First-principles data

According to HSE, the (10-10) face of CaSn₂Te₃ (calcium tin telluride) (space group P-3m1, no. 164) (15.4-Å-thick slab) has a calculated smallest direct gap of 1.137 eV. At the EAM (force field) level, Ni5Co3Cu3 (space group Cm) shows a transverse speed of sound in a polycrystal of 2.894 km/s and an elastic Debye temperature of 430.6 K. At the GGA-PBEsol level, Sc₃InS₆ (scandium indium sulfide) (space group R3, no. 146) shows a bulk modulus of 85 GPa. According to HSE, a neutral vacant selenium site (next to 3 Cd and 1 Hg) in Cd₅HgS₃Se₃ (space group P3m1, no. 156) (48-atom simulation cell) has a calculated widest gap near the Fermi level of 1.236 eV and a calculated gap between filled and empty levels of 1.236 eV. At the r²SCAN+SOC level, neutral antisite gallium on the zirconium sublattice in Zr-Ni-Ga compound ZrNi₄Ga (space group F-43m, no. 216) (supercell size: 24 atoms, reference: pure elements) shows a formation energy of 1.82 eV. At the OFR2 level, the (110) surface of V2Ru2Ga (space group Cmcm) (5.9 Å film) shows a density of states within about 0.2 eV of the Fermi level of 0.849 states/eV per atom. At the r²SCAN level, the Mo-Pt-Ag compound Mo₆PtAg (space group Pm-3, no. 200) shows a lattice constant a of 5.004 Å. At the GGA-PBEsol level, NdAlSiGe (space group P3m1, no. 156) shows a formation energy of -0.53 eV per atom.